Li4Mg2GeSe2 (P-3m1)
functional: r2SCANh
net magnetic moment μ: 0.00 μ_B/atom

LiGdHg7Cd7Te8Se8 (#1)
functional: HSEsol
net magnetic moment μ: 0.22 μ_B/atom

Zn11SnTe8Se4 (#1)
functional: r2SCAN+rVV10
mass density: 5.62 g/cm3
decomposition energy (negative if stable): 55 meV atom⁻¹
E_coh per atom: 2.76 eV atom⁻¹

La3NBr3(100) slab (#214)
functional: r2SCAN+rVV10
surface energy: 0.54 J/m2

AgHg2AlO4 (#13)
functional: PBEsol
net magnetic moment μ: 0.00 μ_B/atom

Cs2Ag (P-3m1), (10-12) surface
functional: r2SCAN+rVV10
work function φ: 1.89 eV

L10 CoNi
functional: r2SCAN
mass density: 9.19 g/cm3
decomposition energy (negative if stable): 12 meV atom⁻¹
E_coh per atom: 4.70 eV atom⁻¹
density of states at the Fermi level: 0.62 per eV per atom

NaNbTe2 (P-6m2)
functional: r2SCAN+rVV10
theoretical energy gap: 0.51 eV

Li3AlSb2(221) slab (#64)
functional: r2SCAN+rVV10
surface energy: 0.48 J/m2

TbGa3 (#221)
functional: r2SCAN
mass density: 7.99 g/cm3
density of states at the Fermi level: 0.419 per eV per atom

Hf3GaGe3SiTe (#119)
functional: r2SCAN+rVV10
ΔHf: -0.61 eV atom⁻¹

Cu3Tl2Sn (P6/mmm)
functional: r2SCAN
ΔHf: 0.19 eV atom⁻¹

ordered Hf0.5Zr0.5O2 (#14)
functional: r2SCAN
ΔHf: -3.78 eV atom⁻¹

YbPdInGa (#62)
functional: r2SCAN
net magnetic moment μ: 0.00 μ_B/atom

ordered Cd0.8Zn0.2Te (#160)
functional: r2SCAN+rVV10
average volume per atom: 33.3 Å³ per atom

LuNi3 (Pm-3m)
functional: r2SCAN
theoretical energy gap: 0.00 eV

Cs6SnO (C2/m)
functional: r2SCAN+rVV10
average volume per atom: 57.6 Å³ per atom

Ba8Ru7O24 (R-3m)
functional: r2SCAN
net magnetic moment μ: 0.00 μ_B/atom

VFe3B4 (#11)
functional: r2SCAN
largest atomic magnetic moment: 2.21 Bohr magnetons
magnetic polarization J: 0.00 T
abs((N_↑ − N_↓)/(N_↑ + N_↓)) at EF: 0.00 %
E(lowest non-FM order) − E(FM): -8 meV per magnetic atom

CuGaAl(110) slab (#216)
functional: r2SCAN
surface energy: 1.27 J/m2

ZnIn2Se4 (#227)
functional: DD-RSH-CAM with spin-orbit coupling
theoretical energy gap: 1.45 eV
experiment: ZnIn2Se4 (defect chalcopyrite, I-4): band gap 1.82 eV (photoelectric)

RhIr3Si2(210) slab (#115)
functional: r2SCAN
work function φ: 5.06 eV

B20 CoSi, compare: mixture
functional: LDA
V0 (LDA): 10.29 Å³ per atom
LDA-calculated formation enthalpy ΔHf at 0 K: -0.770 eV atom⁻¹
experiment: formation enthalpy -24 kcal/mol (FeSi type)

Mg11Cd6InSe6S12 (P1)
functional: r2SCAN
bulk modulus K: 52 GPa